Computed values

| crystal | symmetry | system | theory | lowest optical phonon at the zone centre (negative if imaginary) [cm⁻¹] |
|---|---|---|---|---|
| wolframite-type magnesium tungsten oxide | P2/c | +1% isotropic strain within the (001) plane | PET-OMAD-S (machine-learned potential) | 93.45 |
| Ga$_2$Hf | Cmcm | - | hybrid DFT (HSE06) | 66.22 |